PBEsol on rescaled r2SCAN geometries run on excess boron atom in a-TaN, one supercell, lowest-energy site, neighbors Ta 2.13, Ta 2.14, Ta 2.20, Ta 2.27, Ta 2.31, Ta 2.42 Å, no zero-point energy (remark: not checked against measurements; the glass itself settled at a site, which makes this unsure; a most stable site has a host atom moved to another place, and a lower one may have been missed; a learned potential made the glass) finished: E_sol per atom at the most stable site, α-rhombohedral B reference = -0.71 eV
PBEsol on rescaled r2SCAN geometries run on excess chlorine atom in a-Ti₃₇Al₂₇C₃₆, one cell, deepest site, nearby atoms: Ti (2.46, 2.54, 2.57, 2.75, 2.95 Å), ZPE omitted (remark: not checked against measurements; a site's energy may be too low, if the glass itself settled; a most stable site has a host atom moved to another place, and a lower one may have been missed; a learned potential made the glass) finished: dissolution energy per atom from gaseous Cl₂ at the most stable site = -0.47 eV
r2SCAN meta-GGA run on excess oxygen atom in a-Ru₄₆W₂₈N₂₆, in one cell, at the most stable site, with nearby atoms W 2.00, Ru 2.07, W 2.07, W 2.21 Å away, without zero-point energy (remark: not checked against measurements; the glass itself settled at a site, which makes this unsure; a most stable site has a host atom moved to another place, and a lower one may have been missed; a learned potential made the glass) finished: solution energy E_sol at the lowest-energy site (per atom, referenced to triplet O₂ gas) = -2.29 eV
r2SCAN meta-GGA run on excess nitrogen atom in a-Ir₄₅Ta₅₅, one supercell, lowest-energy site, neighbors Ta 2.16, Ta 2.16, Ta 2.18, Ta 2.20, Ta 2.21, Ta 2.22 Å, no zero-point energy (remark: not checked against measurements; a learned potential made the glass) finished: dissolution energy per atom from gaseous N₂ at the most stable site = -2.97 eV
RPBE on rescaled r2SCAN geometries run on an extra C atom in amorphous Mo2C, in one cell, at the most stable site, with nearby atoms Mo 2.12, Mo 2.13, Mo 2.17, Mo 2.19, Mo 2.26, Mo 2.34 Å away, without zero-point energy (remark: not checked against measurements; a most stable site has a host atom moved to another place, and a lower one may have been missed; a learned potential made the glass) finished: solution energy per solute atom at the energetically preferred site, with respect to diamond = -0.30 eV
RPBE on rescaled r2SCAN geometries run on excess oxygen atom in a-Cu₅₀Zr₅₀, one supercell, lowest-energy site, neighbors Zr 2.18, Zr 2.23, Zr 2.28, Zr 2.34, Zr 2.36, Zr 2.49 Å, no zero-point energy (remark: not checked against measurements; a learned potential made the glass) finished: solution energy E_sol at the lowest-energy site (per atom, referenced to triplet O₂ gas) = -4.96 eV
PBEsol on rescaled r2SCAN geometries run on excess fluorine atom in a-Ta₅₀N₃₂O₁₈, in one cell, at the most stable site, with nearby atoms Ta 2.09, Ta 2.12, Ta 2.23, O 2.40 Å away, without zero-point energy (remark: not checked against measurements; a learned potential made the glass) finished: dissolution energy per atom from gaseous F₂ at the most stable site = -3.74 eV
PBEsol on rescaled r2SCAN geometries run on excess bromine atom in a-W₂N, in one cell, at the most stable site, with nearby atoms W 2.55, W 2.68, W 2.73, N 2.89, W 2.93, W 2.95, W 3.21 Å away, without zero-point energy (remark: not checked against measurements; a site's energy may be too low, if the glass itself settled; a most stable site has a host atom moved to another place, and a lower one may have been missed; a learned potential made the glass) finished: dissolution energy per atom from gaseous Br₂ at the most stable site = 0.84 eV
RPBE on rescaled r2SCAN geometries run on excess carbon atom in a-W₆₄B₂₀N₁₆, averaged over supercells, no ZPE correction (remark: not checked against measurements; a cell of the glass isn't fully settled; a site's energy may be too low, if the glass itself settled; a most stable site has a host atom moved to another place, and a lower one may have been missed; a learned potential made the glass) finished: solution energy per solute atom at the energetically preferred site, with respect to diamond = -0.34 eV
RPBE on rescaled r2SCAN geometries run on excess nitrogen atom in a-Mo₂C, one supercell, lowest-energy site, neighbors Mo 2.11, Mo 2.12, Mo 2.16, Mo 2.20, Mo 2.26, Mo 2.35 Å, no zero-point energy (remark: not checked against measurements; a most stable site has a host atom moved to another place, and a lower one may have been missed; a learned potential made the glass) finished: dissolution energy per atom from gaseous N₂ at the most stable site = -0.51 eV
r2SCAN meta-GGA run on excess fluorine atom in a-W₂C, single structural model, most stable position, neighboring tungsten atoms at 2.22, 2.22, 2.31 and 2.49 Å, no zero-point correction (remark: not checked against measurements; the glass itself settled at a site, which makes this unsure; a most stable site has a host atom moved to another place, and a lower one may have been missed; the search's rougher settings may have chosen the wrong site or path; a learned potential made the glass) finished: dissolution energy per atom from gaseous F₂ at the most stable site = -2.31 eV
PBEsol on rescaled r2SCAN geometries run on excess oxygen atom in a-TaB₂, in one cell, at the most stable site, with nearby atoms B 1.49, Ta 2.07, Ta 2.14, Ta 2.17 Å away, without zero-point energy (remark: not checked against measurements; a most stable site has a host atom moved to another place, and a lower one may have been missed; a learned potential made the glass) finished: solution energy E_sol at the lowest-energy site (per atom, referenced to triplet O₂ gas) = -2.25 eV
r2SCAN meta-GGA run on excess oxygen atom in a-Ni₅₀Zr₅₀, one supercell, lowest-energy site, neighbors Zr 2.25, Zr 2.32, Zr 2.33, Zr 2.33, Zr 2.33, Zr 2.35 Å, no zero-point energy (remark: not checked against measurements; a site's energy may be too low, if the glass itself settled; a most stable site has a host atom moved to another place, and a lower one may have been missed; a learned potential made the glass) finished: solution energy E_sol at the lowest-energy site (per atom, referenced to triplet O₂ gas) = -5.57 eV
r2SCAN meta-GGA run on excess bromine atom in a-TiSi, one cell, deepest site, nearby atoms: Ti (2.49, 2.51, 2.55, 2.60, 2.68 Å), ZPE omitted (remark: not checked against measurements; a site's energy may be too low, if the glass itself settled; a most stable site has a host atom moved to another place, and a lower one may have been missed; a learned potential made the glass) finished: dissolution energy per atom from gaseous Br₂ at the most stable site = 0.52 eV
r2SCAN meta-GGA run on excess hydrogen atom in a-W₆₄B₂₀N₁₆, one cell, most stable site, distances to neighboring W atoms 1.83, 1.85 and 1.89 Å, without ZPE correction (remark: not checked against measurements; a learned potential made the glass) finished: dissolution energy per atom from gaseous H₂ at the most stable site = -0.09 eV
r2SCAN meta-GGA run on excess nitrogen atom in a-W₆₄B₂₀N₁₆, averaged over supercells, no ZPE correction (remark: not checked against measurements; a site's energy may be too low, if the glass itself settled; a most stable site has a host atom moved to another place, and a lower one may have been missed; a cell of the glass isn't fully settled; a learned potential made the glass) finished: dissolution energy per atom from gaseous N₂ at the most stable site = -1.15 eV
PBEsol on rescaled r2SCAN geometries run on excess carbon atom in a-Ru₈₀P₂₀, averaged over supercells, no ZPE correction (remark: not checked against measurements; a learned potential made the glass) finished: solution energy per solute atom at the energetically preferred site, with respect to diamond = 0.41 eV
r2SCAN meta-GGA run on excess sulfur atom in a-MoN, single structural model, most stable position, neighboring molybdenum atoms at 2.32, 2.48, 2.71 and 2.82 Å, no zero-point correction (remark: not checked against measurements; a most stable site has a host atom moved to another place, and a lower one may have been missed; a learned potential made the glass) finished: solution energy E_sol at the lowest-energy site (per atom, referenced to triplet S₂ gas) = -1.44 eV
PBEsol on rescaled r2SCAN geometries run on excess bromine atom in a-Ru₅₀Ta₅₀, in one cell, at the most stable site, with nearby atoms Ru 2.56, Ta 2.60, Ta 2.66, Ta 2.69, Ru 2.80, Ru 2.84, Ta 2.84, Ta 3.06 Å away, without zero-point energy (remark: not checked against measurements; a most stable site has a host atom moved to another place, and a lower one may have been missed; a learned potential made the glass) finished: dissolution energy per atom from gaseous Br₂ at the most stable site = 1.53 eV
PBEsol on rescaled r2SCAN geometries run on an extra O atom in amorphous Ta50Si20N30, in one cell, at the most stable site, with nearby atoms Ta 2.14, Ta 2.17, Ta 2.18, Ta 2.19 Å away, without zero-point energy (remark: not checked against measurements; a site's energy may be too low, if the glass itself settled; a most stable site has a host atom moved to another place, and a lower one may have been missed; a learned potential made the glass) finished: solution energy E_sol at the lowest-energy site (per atom, referenced to triplet O₂ gas) = -3.54 eV
PBEsol on rescaled r2SCAN geometries run on excess nitrogen atom in a-W₃₆Si₁₄N₅₀, in one cell, at the most stable site, with nearby atoms Si 1.77, W 2.09, W 2.29, W 2.32 Å away, without zero-point energy (remark: not checked against measurements; a learned potential made the glass) finished: dissolution energy per atom from gaseous N₂ at the most stable site = -1.93 eV
PBEsol on rescaled r2SCAN geometries run on excess argon atom in a-W₂N, in one cell, at the most stable site, with nearby atoms N 2.49, W 2.51, N 2.59, N 2.75, N 2.85, N 2.87, W 2.94, W 3.10, W 3.12, W 3.14 Å away, without zero-point energy (remark: not checked against measurements; a cell of the glass isn't fully settled; a most stable site has a host atom moved to another place, and a lower one may have been missed; a learned potential made the glass) finished: E_s at the lowest-energy site per atom, relative to gas-phase Ar = 4.07 eV
RPBE on rescaled r2SCAN geometries run on excess boron atom in a-Ta₃₆Si₁₄N₅₀, one supercell, lowest-energy site, neighbors Ta 2.15, Ta 2.16, Ta 2.17, Ta 2.17, Ta 2.21, Ta 2.22 Å, no zero-point energy (remark: not checked against measurements; the glass itself settled at a site, which makes this unsure; a most stable site has a host atom moved to another place, and a lower one may have been missed; a learned potential made the glass) finished: E_sol per atom at the most stable site, α-rhombohedral B reference = -0.64 eV
PBEsol on rescaled r2SCAN geometries run on an extra O atom in amorphous Ni55W45, in one cell, at the most stable site, with nearby atoms W 2.02, W 2.07, W 2.09, W 2.12, W 2.20 Å away, without zero-point energy (remark: not checked against measurements; a learned potential made the glass) finished: solution energy E_sol at the lowest-energy site (per atom, referenced to triplet O₂ gas) = -2.40 eV
r2SCAN meta-GGA run on excess oxygen atom in a-Ta₃₉Al₁₄N₄₇, in one cell, at the most stable site, with nearby atoms Al 1.78, Al 1.81, Ta 2.18, Ta 2.29 Å away, without zero-point energy (remark: not checked against measurements; a most stable site has a host atom moved to another place, and a lower one may have been missed; a learned potential made the glass) finished: solution energy E_sol at the lowest-energy site (per atom, referenced to triplet O₂ gas) = -4.60 eV
PBEsol on rescaled r2SCAN geometries run on an extra Ar atom in amorphous TiN, in one cell, at the most stable site, with nearby atoms Ti 2.68, Ti 2.71, N 2.76, N 2.77, Ti 2.82, Ti 2.89, N 2.93, N 2.94, N 3.06, N 3.07, Ti 3.23, Ti 3.36, Ti 3.37 Å away, without zero-point energy (remark: not checked against measurements; a site's energy may be too low, if the glass itself settled; a most stable site has a host atom moved to another place, and a lower one may have been missed; a learned potential made the glass) finished: E_s at the lowest-energy site per atom, relative to gas-phase Ar = 2.49 eV
PBEsol on rescaled r2SCAN geometries run on excess oxygen atom in a-Ru₅₀Ti₅₀, in one cell, at the most stable site, with nearby atoms Ti 1.99, Ti 2.04, Ti 2.06, Ti 2.07, Ru 2.15 Å away, without zero-point energy (remark: not checked against measurements; a learned potential made the glass) finished: solution energy E_sol at the lowest-energy site (per atom, referenced to triplet O₂ gas) = -4.37 eV
PBEsol on rescaled r2SCAN geometries run on an extra O atom in amorphous NbN, mean over cells, without zero-point energy (remark: not checked against measurements; a most stable site has a host atom moved to another place, and a lower one may have been missed; a cell of the glass isn't fully settled; a learned potential made the glass) finished: solution energy E_sol at the lowest-energy site (per atom, referenced to triplet O₂ gas) = -3.96 eV